MnTi4Se8 [C2/m] by r²SCAN => μ_Mn 4.18 μ_B
HoLa$_{2}$Tl$_{3}$Te$_{6}$ [C2/m] by r²SCAN+rVV10 => hole eff. mass (2° from ab-plane normal) 0.22 m0, m$_{h}$* perpendicular to that direction 0.31 m0
UCrLaO$_{6}$ [P-31c] by r²SCAN+U => mean atomic volume 14 Å^3/atom
Zn$_{2}$AuMg$_{5}$ [I4/mcm] by r²SCAN => reflectivity at 450 nm 81 %, reflectivity at 550 nm 85 %, reflectivity at 633 nm 87 %, reflectivity at 650 nm 87 %
RbBiCdSe3 [P21/m] by r²SCAN+rVV10 => occupation n_4p per Rb atom 6.0, occupied Rb 4p band center relative to the valence band maximum -10.45 eV, occupation n_6s per Bi atom 2.0, occupied Bi 6s band center relative to the valence band maximum -9.81 eV, occupation n_6p per Bi atom 2.3, occupation n_4d per Cd atom 10
TlTi$_{3}$N [Pm-3m] by r²SCAN (remark: With all its spins parallel, the crystal lies 14 meV per spin above this order in r2SCAN, which is far more than in the model. So its spins don't follow the model, and none of these values can be relied on) => avg. spin mag. moment per Ti (own + induced) 0.69 μ_B
PdTi$_{2}$N [Cmcm] by r²SCAN => interband contribution to ε$_{2}$ at 3 eV 16, interband contribution to ε$_{2}$ at 5 eV 7.8
ThCr2Si2-type BaRh2As2 [I4/mmm] by r²SCAN => unscreened free-electron (Drude) plasma energy 4.06 eV, minimum Drude plasma frequency over polarization directions 3.84 eV, energy of the lowest plasmon mode 10.81 eV, α$_{s}$ (opaque sample) 52 %, visible light transmittance of a 10 nm film 36 %, hyperbolic window width 0.00 eV
Na2SrEuF8 [I-4m2] by r²SCAN => μ_Eu 5.55 μ_B
Ga$_{2}$NiCo [Cmcm] by r²SCAN => interband contribution to ε$_{2}$ at 3 eV 10, interband contribution to ε$_{2}$ at 5 eV 10
AuCu$_{6}$Ni [P4/mmm] by r²SCAN => interband contribution to ε$_{2}$ at 0.5 eV 89, interband contribution to ε$_{2}$ at 0.75 eV 88, interband contribution to ε$_{2}$ at 1 eV 40, interband contribution to ε$_{2}$ at 1.25 eV 26, interband contribution to ε$_{2}$ at 1.5 eV 19, interband contribution to ε$_{2}$ at 2 eV 14
ZnAg$_{7}$Ca$_{2}$ [P-4m2] by r²SCAN => reflectivity at 450 nm 74 %, reflectivity at 550 nm 79 %, reflectivity at 633 nm 81 %, reflectivity at 650 nm 81 %
GaAuAg$_{14}$ [Amm2] by r²SCAN => mean atomic volume 17 Å^3/atom
CuRh$_{5}$ [Cm] by r²SCAN => mean atoms-in-molecules (AIM) basin volume for Rh 14.1 Å³, mean atoms-in-molecules (AIM) basin volume for Cu 10.7 Å³
trigonal La₂Au₄ZnSn [No. 164] by r²SCAN => La-5d N(E$_{F}$) per eV per La atom 1.20, La-4f N(E$_{F}$) per eV per La atom 0.13, Au-5d N(E$_{F}$) per eV per Au atom 0.095, Zn-3d N(E$_{F}$) per eV per Zn atom 0.006, Sn-5s N(E$_{F}$) per eV per Sn atom 0.049, Sn-5p N(E$_{F}$) per eV per Sn atom 0.84
SnMnLaBaO$_{6}$ [Cm] by r²SCAN+U => m$_{e}$* (DOS) 1.1 m0, effective DOS N$_{c}$ (T = 300 K) 3.1e+19 cm⁻³, CB1–CB2 separation within the CBM spin channel 2.82 eV, energy of the opposite-spin conduction band minimum above the CBM 1.78 eV, effective mass (holes) 1.1 m0, m*$_{DOS}$,h 0.84 m0
Cu$_{2}$Pd$_{3}$La$_{3}$ [Cmcm] by r²SCAN => electric field gradient (EFG) V$_{zz}$ at copper nuclei 5.15 ×10²¹ V/m², η of the EFG at Cu 0.16, magnitude of the Cu quadrupole coupling constant 27.4 MHz, highest ν$_{NQR}$(Cu) 13.8 MHz
NbInF$_{6}$ [R-3] by r²SCAN => mean atoms-in-molecules (AIM) basin volume for In 31.2 Å³, mean atoms-in-molecules (AIM) basin volume for Nb 8.5 Å³, mean atoms-in-molecules (AIM) basin volume for F 17.2 Å³
WTa$_{4}$GeB$_{2}$ [I4/mcm] by r²SCAN => occupation n_4p per Ge atom 3.0, Ge 4p-band center vs. E$_{F}$ (occupied states) -4.41 eV, occupation n_2p per B atom 2.6, B 2p-band center vs. E$_{F}$ (occupied states) -4.23 eV
NpI2Cl5 [P-1] by HSE => calculated minimum direct band gap 0.86 eV
MgNa$_{2}$Br$_{4}$ [Cmmm] by r²SCAN+rVV10 => average Na Bader charge 0.87 e, average Mg Bader charge 1.72 e, average Br Bader charge -0.86 e
InScPbCl$_{6}$ [P312] by r²SCAN + spin-orbit coupling => valence-band spin splitting 5 meV, coefficient α of the SOC-induced valence-band spin splitting 0.06 eV Å, energy separation of the spin-split conduction bands 110 meV
SnErKI$_{6}$ [P312] by r²SCAN+rVV10 => m$_{n}$* parallel to the (001) plane 2.4 m0, electron effective mass along c 3.0 m0
Ba$_{4}$B$_{8}$TeO$_{19}$ [Cc] by r²SCAN => average Ba Bader charge 1.66 e, average B Bader charge 2.43 e, average Te Bader charge 3.44 e, average O Bader charge -1.55 e